First-principles data

DFT (r2SCAN) predicts that a tungsten-for-germanium substitution in Hf2Ge (space group I4/mcm, #140) (1 in 8) has a density of states N(E) averaged over approximately EF ± 0.4 eV of 0.622 states/eV per atom.

rev-vdW-DF2 predicts that Ti6Rh7Al16 (space group Fm-3m) has a density of states N(E) averaged over approximately EF ± 0.4 eV of 0.546 states/eV per atom.

r2SCAN+SOC predicts that W substituting for Nb (14-fold site) in Nb8V (space group I4/mmm) (4.17% W) has a density of states N(E) averaged over approximately EF ± 0.4 eV of 1.344 states/eV per atom.

DFT (PBEsol) gives an iridium-for-copper substitution in Cu3Sn (space group P63/mmc, #194) (1 in 18) a density of states N(E) averaged over approximately EF ± 0.4 eV of 0.313 states/eV per atom.

hybrid DFT (HSE06) predicts that a neutral Bi interstitial in Y6PdBi2 (space group P31m) (27-atom cell) (remark: doubtful: a label or description may not fit the structure that was computed) has a density of states N(E) averaged over approximately EF ± 0.4 eV of 0.828 states/eV per atom.

DFT-LDA predicts that a rhodium-for-tantalum substitution in 2H-TaS2 (1 in 8) (remark: doubtful: the cells may differ in a second way, such as a distortion that only some of them made, so their differences needn't come from the stated change) has a density of states N(E) averaged over approximately EF ± 0.4 eV of 0.407 states/eV per atom.

optB88-vdW gives Y3Cu3AlIn2 (space group Amm2) a density of states N(E) averaged over approximately EF ± 0.4 eV of 0.531 states/eV per atom.

hybrid DFT (HSE06) predicts that Cd substituting for Al in HfRh4Zn2Al (space group P4/mmm) (1 in 4) has a density of states N(E) averaged over approximately EF ± 0.4 eV of 0.207 states/eV per atom.

MVS predicts that FeAl5 (space group I4/mcm, #140) has a density of states N(E) averaged over approximately EF ± 0.4 eV of 0.561 states/eV per atom.

optB88-vdW predicts that a copper-for-ruthenium substitution (site 1 of 4) in Ru4Ir5Co3 (space group P3m1, #156) (25% Cu) has a density of states N(E) averaged over approximately EF ± 0.4 eV of 1.098 states/eV per atom, a spin polarization near EF of -4.54 %, a cell spin magnetic moment of 4.248 Bohr magnetons and a maximum local spin moment of 1.286 Bohr magnetons.

HSEsol gives a neutral vacancy on the hafnium sublattice in Hf2RuAl3 (space group R-3m, #166) (24-atom cell) a density of states N(E) averaged over approximately EF ± 0.4 eV of 0.496 states/eV per atom.

DFT (PBEsol) predicts that a gallium-for-aluminum substitution in Sc6Al2N (space group Fm-3m, #225) (1 in 8) has a density of states N(E) averaged over approximately EF ± 0.4 eV of 0.803 states/eV per atom.